| compound | case | method | distance from C to Zn (the 4 nearest Zn) [Å] | stretching force constant between C and Zn (the 4 nearest Zn) [eV/Å²] |
|---|---|---|---|---|
| cubic ZnTe | carbon at the tellurium position, charge state -2 | HSE06 | 1.98 | 8.5 |